Formula & Space group & System & Functional & Remark & Result \\
\hline
SrHg$_{2}$O$_{2}$Cl$_{2}$ & P2$_{1}$/c & La on the Hg site, site 4e at 0.4 0.67 0.37, in equilibrium with the phases into which the crystal would decompose & r²SCAN with HSE06 band edges & further charges may be stable & formation energy with Fermi level at valence band top (charge +1) -1.41 eV; formation energy with Fermi level at valence band top (charge -1) 4.40 eV \\
SnSbBS$_{4}$ & P2$_{1}$ & (001) surface, SbS termination above BS, from the bulk band edges & r²SCAN+rVV10 & - & electron affinity 3.66 eV \\
Ag$_{2}$Ga$_{2}$SeS$_{3}$ & C2 & vacancy on the Ag sublattice & hybrid DFT (HSE06) & - & transition level above valence band (0/-1) 0.08 eV; transition level below conduction band (0/-1) 1.95 eV \\
RbNaS & P4/nmm & Sm on the Na site & r²SCAN+rVV10 with HSE06 band edges & further charges may be stable & unpaired electrons outside 4f shells (charge +2) 0.00; unpaired electrons outside 4f shells (charge +1) 1 \\
w-BN & - & (10$\bar{1}$0) surface, BN termination above BN & DFT (r2SCAN) & - & outer atoms move out from slab middle (B) -0.22 Å; outer atoms move out from slab middle (N) -0.05 Å \\
W2FeB2 & P4/mbm & neutral B vacancy, B-rich & DFT (r2SCAN) & - & formation energy 1.37 eV \\
beta-Si3N4 & P63/m & Mg on Si's site next to interstitial H & DFT (r2SCAN) & - & metastable transition level above valence band (-1/-2) 4.91 eV; metastable transition level above valence band (-2/-3) 3.07 eV \\
VHSe$_{2}$ & R3m & - & hybrid DFT (HSE06) & - & calculated layer band gap 2.26 eV \\
triclinic Dy1 P1 S1 Se3 & P-1 & - & r²SCAN+rVV10 & 4f levels left out & energy above hull 12 meV/atom; density 4.84 g/cm³ \\
YAlCO & P6$_{3}$mc & (10$\bar{1}$0) surface, a half-occupied layer of Al$_{2}$O$_{2}$ termination above YC & DFT (r2SCAN) & - & surface energy 1.34 J/m² \\
C & Fd$\bar{3}$m & diffusion of interstitial O, diamond-cubic, charge state 0 & DFT (r2SCAN) & - & migration barrier (in all three dimensions) 3.07 eV \\
sphene (CaTiSiO$_{5}$) & C2/c & F on the O site, site 4e at 0 0.07 0.25 & r²SCAN with HSE06 band edges & further charges may be stable; Its formation energy is below zero at every Fermi level, so either the crystal takes up this defect in bulk, or a competing phase that would limit it isn't listed & unpaired electrons (charge +1) 0.00; unpaired electrons (charge 0) 1 \\